Calculated properties

Compound	Space group	Case	Functional	Remark	Result
clean (010)-oriented β-Ga₂O₃ slab	-	reaction GaCl3* + DME(g) → GaCl3(DME)* (DME = 1,2-dimethoxyethane) at a top Ga atom (originally bonded to 3 O), 1.37 nm² cell	rev-vdW-DF2//r2SCAN+rVV10	not checked against measurements; a state may be metastable; the surface is metastable, as it has a lower form	ligand uptake energy (negative = exothermic) -0.84 eV
NbAl₃	I4/mmm	substitutional platinum impurity at the niobium site (PtNb)	r2SCAN	-	q_Bader(Pt) -2.97 e; magnetic moment on the Pt atom 0 Bohr magnetons; V_rel -1.5 Å^3; minimum Pt-Al distance 2.52 angstrom
gaseous SnMe3(NSi2H6)	-	name: (disilylamido)trimethyltin	binary-encounter-Bethe (BEB) theory on Hartree-Fock orbitals with an ωB97M-V threshold	this method missed its lab check	peak total electron-impact ionisation cross-section 22.4 Å²
ordered Hf₀.₅Zr₀.₅O₂	Pc	substitutional aluminum impurity at the zirconium site adjacent to a substitutional scandium impurity at the hafnium site (AlZr–ScHf), polar orthorhombic phase, Hf and Zr in alternate (001) planes, charge -1, spin 1/2, about C1 symmetry, nucleus: Sc with 7 O at 2.04 to 2.41 Å, part of the defect, 2.41 Å from the atom with the most spin	HSE06	this charge is never the stable one	spin density integrated over the atom's Voronoi cell -0.005 electrons; local s-channel spin population (PAW-sphere projection) -0.001 electrons; p-orbital spin population in the atom's PAW sphere -0.001 electrons; Nd↑ − Nd↓ in the atom's PAW sphere -0.005 electrons
adsorbate-free InAs(110)	-	reaction H2O → OH* + H* (dissociative adsorption), 1.57 nm² cell	RPBE//r2SCAN+rVV10	not checked against measurements	reactant adsorption energy (negative if bound) -0.40 eV; E(product) − E(separated reactants) 0.66 eV; E(product, best site found) − E(separated reactants) 0.27 eV
amorphous indium-zinc oxide (1:1 In:Zn)	-	O atom (neighbours Zn at 1.91 Å (which has 4 O), In at 2.12 Å (5 O), In at 2.13 Å (6 O), In at 2.52 Å (4 O); 3.52 Å from the defect) at an O vacancy holding one H (charge -1; as H on metal; the missing O was bonded to 3 In; nearest metals In at 2.1 Å, In at 2.2 Å, In at 2.3 Å, Zn at 3.1 Å and Zn at 3.2 Å)	HSE06 ΔSCF on r2SCAN geometries	not checked against measurements; a learned potential made the glass; it may ionize in a larger cell; metals trap two of the electrons, and in HSE06 such forms are almost never as stable as charge +1; without the cell's charged background, about 0.2 eV higher per unit of positive charge	ΔBE(O 1s) relative to the O mean in the defect-free film -0.37 eV
SiH₃CH₃* dissociation to SiH₂CH₃* + H* on the Ti₅Si₃(0001) surface exposing both Si and Ti	-	-	rev-vdW-DF2	not checked against measurements; the program warned about an electronic state	energy of reaction with all species adsorbed separately -1.05 eV
reactant complex of the gas-phase ligand exchange Sb(N(CH3)2)3 + AlH3 → SbH(N(CH3)2)2 + AlH2(N(CH3)2)	-	singlet	ωB97M-V//ωB97X-D3(BJ)	not checked against measurements	ΔH_298 with respect to the isolated reactants -137.2 kJ/mol
AlCl₂(H₂O)-NHAl(OH)₂(H₂O) (solvent: water)	-	before any attack on the bond shown by the dash	ωB97M-V/SMD//B3LYP-D4	-	WBI(Al–N_leaving) 0.47; IAO atomic charge at the Al centre 1.25 e; IAO charge on the leaving N -1.07 e; energy of the highest occupied molecular orbital -10.678 eV; LUMO level (possibly a diffuse orbital) 0.394 eV
gaseous MoO(CH3CH2O)Cl3	-	-	ωB97X-D3(BJ)	-	net dipole moment 4.28 D
Ga3AlP4	P-43m	Re on Ga's site, an ordered alloy	r2SCAN with HSE06 band edges	spin-orbit coupling matters here, and is left out; less sure for a partly filled d or f shell; a charge may not be stable	(2+/+) CTL above the VBM 0.12 eV; (2+/+) CTL below the CBM 2.17 eV
N₂O adsorbed on CO-precovered Rh(111) with 9.9 CO per nm²	-	1.01 nm² cell	optB88-vdW//rev-vdW-DF2	the same calculation in rev-vdW-DF2 missed its lab check on clean surfaces	Ead (negative = bound) -0.59 eV; ΔΔE_ads vs. clean surface (positive = weaker binding) -0.01 eV
BaZrO₃ perovskite with 1 Zr on Ba sites and 1 barium vacancy per 8 f.u.	-	lowest arrangement found, stress-free, space group Pmm2, pseudocubic axes a ≤ b ≤ c	LDA	not checked against measurements; the cell is polar, so this may be a frozen ferroelectric's response; includes local shifts around the defects	P_ionic from formal oxidation states 23.1 μC cm⁻²
alpha-Al₂O₃	-	substitutional gallium impurity at the aluminum site adjacent to a substitutional gallium impurity at the aluminum site (GaAl–GaAl), charge -1, spin 1/2, about C1 symmetry, nucleus: O with 3 Al at 1.81 to 1.92 Å and 1 Ga at 2.00 Å, 2.0 Å from the atom with the most spin	r2SCAN on HSE06 geometries	this charge is never the stable one; in a test radical the isotropic part was over 25% off the all-electron value	isotropic hyperfine parameter a for ¹⁷O -167 MHz; ¹⁷O dipolar hyperfine coupling T (A∥ = a_iso + 2T) -15.8 MHz
stibnite Sb₂S₃	-	substitutional hydrogen impurity at the sulfur site (HS), on the 4c site with 3 Sb neighbours at a mean 2.75 Å, with the pure elements as reservoirs	HSE06	not checked against measurements	defect formation energy at mid-gap 1.05 eV; favoured charge state with the Fermi energy at the middle of the band gap 1 e; ΔEf(q = +1) with the Fermi energy at the VBM 0.13 eV; ΔEf(q = -1) with the Fermi energy at the VBM 2.81 eV
2H-phase MoSe₂ (P63/mmc) with 2.08% Te-for-Se substitution (dopant concentration 6.7×10²⁰ cm⁻³)	-	bulk layered crystal, periodic array of neutral dopants, at the undoped r2SCAN+rVV10 lattice, no spin-orbit coupling	HSE06 on r2SCAN+rVV10 geometries	this method missed its lab check	computed doping-induced change in the separation of the host-like conduction and valence band edges -0.022 eV